DFT results

hybrid DFT (HSE06) run on C6H4Cl3N (space group P21) finished: calculated band gap = 4.11 eV
hybrid DFT (HSE06) run on FeMn2N2 (space group #139) finished: calculated band gap = 0.00 eV
DFT (r2SCAN) run on RaCoIO6 (space group P312) finished: calculated band gap = 2.06 eV
hybrid DFT (HSE06) run on C5H11N2O5P (space group #2) finished: calculated band gap = 4.54 eV
DFT (r2SCAN) run on K2NaIrF6 (space group I4/m) finished: calculated band gap = 2.97 eV
hybrid DFT (HSE06) run on Y2TbRb3Te6 (space group #12) (remark: 4f levels left out) finished: calculated band gap = 1.98 eV
r2SCAN+U+rVV10 run on MoNbBr6Cl4 (space group #1) finished: calculated band gap = 0.72 eV
hybrid DFT (HSE06) run on C14H13N3O8 (space group #2) finished: calculated band gap = 2.43 eV